First-principles data

crystal; symmetry; case; functional; remark; result
amorphous InGaZnO4 of low density (5.24 g/cm³); -; "O atom (bonded to 1 In and 2 Ga; 3.04 Å from the defect) at an O vacancy (charge +2; the missing O was bonded to 1 In and 2 Ga; nearest metals Ga at 1.9 Å, Ga at 2.0 Å, In at 2.6 Å, In at 3.0 Å and Zn at 3.5 Å)"; HSE06 on r2SCAN geometries; "such values missed their lab check; a learned potential made the glass"; oxygen-17 quadrupolar coupling C_Q 6.36 MHz
β-Si3N4; -; complex formed by a vacant N site and Ge on the Si site (VN–GeSi), charge -2, spin 1/2, on the N site with 3 Si at a mean 1.74 Å, about Cs symmetry, nucleus: N with 2 Si at 1.66 to 1.67 Å and 1 Ge at 2.15 Å, 2.15 Å from the atom with the most spin, mean of 2 alike; DD-PBE0 on HSE06 geometries; -; "a_iso(¹⁴N) 38.4 MHz; dipolar hyperfine coupling T of ¹⁴N (A∥ = A_iso + 2T) 3.98 MHz; ¹⁴N quadrupole coupling constant e²qQ/h -1.71 MHz; spin-up minus spin-down electron count in the atom's Voronoi cell 0.093 electrons"
second transition state in the aqueous cleavage of the Si-N bond of Si(OH)3-N(SiH3)2 (a cluster model of silicon nitride) by OH⁻ with N(CH3)4⁺; -; "3 further explicit waters, etchant at 1 mol/L, its parts already together, associative path; at this point: Si-N breaks and H transfer"; ωB97M-V/SMD//B3LYP-D4; -; "WBI(Si–N_leaving) 0.27; central Si atomic charge (IAO) 1.86 e; intrinsic atomic orbital (IAO) charge of the departing nitrogen -1.37 e"
unmodified silver (111); -; ordered monolayer of the carboxylic acid C9H18O2 (R-COOH → RCOO* + ½ H2, R = octyl), 4.63 molecules per nm², 1 per cell; BEEF-vdW on rev-vdW-DF2 geometries; "this kind of calculation missed its lab check; such changes were mostly too negative"; overlayer-induced change in work function ΔW -0.26 eV
5L-WSe2 in the AbA/BcB/AbA/BaB/AbA stacking configuration; -; sites lettered from the bottom, anions in capitals; optB86b-vdW; not checked against measurements; theoretical bandgap energy 1.06 eV
bare Mo(110); -; "MoCl5 adsorbed on a full inhibitor layer of tris(dimethylamino)(methyl)silane (bound by SiMe(NMe2)3 → SiC5H15N2* + C2H6N*; 1.3 per nm²), 1.54 nm² cell, gas at 10 Pa"; transition-state theory on optB88-vdW//r2SCAN+rVV10; "not checked against measurements; the adsorbed precursor is ionized, so this holds only at about one per cell; with estimated vibrations"; base-10 logarithm of the equilibrium fractional coverage of the intact adsorbate at 400 °C, without reactions 0.0
amorphous SiO2 structure of typical density obtained via bond-switching moves; -; one He atom, at one cell's lowest site, centred 3.1 Å from the nearest atom of the undisturbed glass, closest contact He to O 3.11 Å; r2SCAN+rVV10; "not checked against measurements; the glass is a bond-switching model"; "insertion energy (from the gas phase, negative when bound) -0.05 eV; zero-point vibrational energy (ZPVE) correction to the solution energy 0.01 eV"
the reaction H2O* + Cl* → HCl* + OH* on Mo/Si-terminated tetragonal MoSi2(110); -; -; rev-vdW-DF2; -; "length of the breaking O-H bond in the transition state 3.42 Å; forming H-Cl bond distance at the TS 1.30 Å; ν_imag of the transition state (magnitude, slab frozen) 137 cm^-1; q_ads(TS), net Bader charge -0.80 e; ZPE correction to Ea,fwd -0.09 eV"
InN; -; Ge on the In site (GeIn), charge +1, no free-carrier scattering, 1e20 defects/cm³; r2SCAN + T-matrix and Boltzmann transport; "this method missed its lab check on dopants that give free carriers; the defect's scattering is probably a little low"; "mean phonon scattering rate at 0.5 THz due solely to defect-induced IFC changes 0.0093 ns⁻¹; mean phonon scattering rate at 1 THz due solely to defect-induced IFC changes 0.14 ns⁻¹; mean phonon scattering rate at 1.5 THz due solely to defect-induced IFC changes 0.76 ns⁻¹; mean phonon scattering rate at 2 THz due solely to defect-induced IFC changes 2.7 ns⁻¹; mean phonon scattering rate at 3 THz due solely to defect-induced IFC changes 25 ns⁻¹; mean phonon scattering rate at 4 THz due solely to defect-induced IFC changes 37 ns⁻¹"
a-InGaZnO (In:Ga:Zn = 3:1:1); -; O atom (bonded to 3 In at 2.05 to 2.09 Å), defect-free, quenched sample 2; DFT (r2SCAN); "such values missed their lab check; a learned potential made the glass"; "oxygen-17 quadrupolar coupling C_Q 3.58 MHz; EFG tensor asymmetry 0.55"
CH3C(O)NC* → CH3CO* + CN* on Rh(111); -; -; optB88-vdW//rev-vdW-DF2; the same calculation in rev-vdW-DF2 missed its lab check; Ea from the adsorbed reactant 1.04 eV
gas-phase dissociation AlMe2(NEt2)⁻ → AlMe2⁻ + NEt2; -; -; ωB97M-V//ωB97X-D3(BJ); "not checked against measurements; the ion is at best metastable"; energy of dissociation at 0 K 2.84 eV
W(CH3)3(CH)* → W(CH3)2(CH)* + CH3* on W(110); -; -; harmonic transition-state theory on r2SCAN+rVV10//rev-vdW-DF2; the same calculation in rev-vdW-DF2 missed its lab check on barriers; "log₁₀ of the forward rate constant kf (s⁻¹) at 200 °C 10.9; log₁₀ of the forward rate constant kf (s⁻¹) at 300 °C 11.3; log₁₀ of the forward rate constant kf (s⁻¹) at 400 °C 11.5; lg(k_rev/s⁻¹) at 300 °C, site-normalised, unit coverages 3.4"
CuCl(110); -; reaction Cu(CNCH3)* + CNCH3(g) → Cu(CNCH3)2* at a top Cu atom (originally bonded to 3 Cl), 1.60 nm² cell; ωB97M-V//r2SCAN+rVV10; "not checked against measurements; the whole slab distorted, so it may not be the real surface"; reaction energy of the ligand uptake step -0.73 eV
pristine MgO(100) after adsorption of 0.7 HBr/nm²; -; 1.41 nm² cell; r2SCAN+rVV10; -; N_broken (back bonds, per cell) 0.0
dipolar dissociation (DD) channel e + W(CF3)F5 → F⁻ + [W(CF3)F4]⁺ + e (gas phase, rearranged cation); -; -; PBE0-D3(BJ)//ωB97X-D3(BJ); not checked against measurements; thermodynamic energy threshold E_thr at 0 K 10.06 eV
Ga2O3; R-3c; slip by 1/3[11-20] on (0001), between atomic planes 0.59 Å apart; PBEsol on r2SCAN geometries; not checked against measurements; γus (normal relaxation only) 2434 mJ/m²
GaP; -; Y on the Ga site (YGa), neutral, 1e20 defects/cm³, 300 K, relaxation-time approximation; HSE06 (partly with r2SCAN force constants) + T-matrix and Boltzmann transport; "the same calculation in r2SCAN missed its lab check; from a small supercell, whose images affect the defect strongly"; "50% accumulation frequency of the lattice thermal conductivity 1.4 THz; mean free path below which phonons carry 50% of the heat 280 nm"
interstitial O in amorphous In-Zn oxide (In:Zn = 1:3); -; at a site where it rests at charge 0 as a peroxide ion, with O bonded to Zn at 1.98 Å, Zn at 2.04 Å, Zn at 2.42 Å, and O bonded to Zn at 1.98 Å, Zn at 2.04 Å; DFT (r2SCAN); "a learned potential made the glass; not checked against measurements, and a related check on crystals missed; the RPA puts such levels lower in energy; one site in one model"; (−2/0) level's depth below the conduction band minimum 0.20 eV
free-standing (-101) slab of monoclinic (P21/c) Hf0.5Zr0.5O2 with 8 cation layers; -; Hf and Zr in alternate planes, in-plane lattice relaxed, with areas as cut, bare; LDA on r2SCAN+rVV10 geometries; not checked against measurements; "E_surf (mean of both faces) 1.55 J m-2; energy measured from that of the bulk P21/c monoclinic structure 423.0 meV per cation; magnitude of the vacuum-level step across the film 0.00 eV"
carbon interstitial (C_i) in the vicinity of the SiO2–4H-SiC(11-20) interface; -; 4.7 Å into the amorphous SiO2 from interface 1, bonded to 2 O + 1 Si at charge +2, bonded to 1 O + 2 Si at charge -2; TASK; "one site in one model; shallow levels aren't counted; includes a wider rearrangement of the stack"; "stable charge state in the p-type limit (EF at the top of the 4H-SiC valence band) 2 e; stable charge state for EF at the 4H-SiC conduction band minimum 0.00 e"
polar orthorhombic (Pca21) Hf0.5Zr0.5O2 with Mn on 3.12% of the cation sites and compensating vacancies on 1.56% of the O sites; -; stress-free, one quasi-random Zr16Hf15MnO63 cell, uniform polarization reversal with the polar and spacer layers swapping roles; DFT (LDA); not checked against measurements; "total energy change on polarization reversal with the dopant configuration frozen 18.4 meV per formula unit; Ps = ΔP/2 along the c axis 53.6 μC cm⁻²"
AlN; -; S on the N site (SN), charge +1, no free-carrier scattering, 1e20 defects/cm³, averaged over directions; HSE06 (partly with r2SCAN force constants) + T-matrix and Boltzmann transport; "the same calculation in r2SCAN missed its lab check on dopants that give free carriers; the defect's scattering is probably a little low"; "phonon thermal conductivity at 300 K with mean free paths limited to 20 nm by boundary scattering 29.2 W/(m K); phonon thermal conductivity at 300 K with mean free paths limited to 100 nm by boundary scattering 62.4 W/(m K); phonon thermal conductivity at 300 K with mean free paths limited to 1000 nm by boundary scattering 114 W/(m K)"
isolated Cu adatom at an Zn-alloyed B-type step edge on Cu(111) (Zn in alternate edge sites); -; -; transition-state theory on RPBE with r2SCAN+rVV10's prefactor; "the same calculation in r2SCAN+rVV10 missed its lab check on barriers; the added element's arrangement is assumed; the prefactor is assumed, and may be tenfold off; only a scale, as the barrier is under 3 kT"; "rate constant k(250 °C) per path for descent of the step by the exchange mechanism 1.1e+11 s⁻¹; rate constant k(400 °C) per path for descent of the step by the exchange mechanism 2.1e+11 s⁻¹"